Computed values

At the TASK level, oxygen vacancy near the GeO₂/Ge(001) interface (at a depth of 3.5 Å in amorphous GeO₂ from interface 2, 2-fold coordinated by Ge) (remark: one site in one model; shallow levels aren't counted) shows a stable charge state throughout the Ge band gap of 0.00 e.
At the r2SCAN level, a Ge dangling bond (backed by two Ge and one O) with added OH near the interface of Al2O3 on Ge(001) (0.8 Å beneath the top (001) surface of Ge in contact with Al₂O₃, interface 1) (remark: one site in one model; shallow levels aren't counted; a lower structure may be missing; the passivant also bonds to other atoms) shows a stable charge state throughout the Ge band gap of 0.00 e.
At the HISS level, a Ge dangling bond (backed by three Ge) with added H near the interface of SiO2 on Ge(001) (0.7 Å into the Ge from interface 1) (remark: one site in one model; shallow levels aren't counted; a lower structure may be missing) shows a stable charge state throughout the Ge band gap of 0.00 e.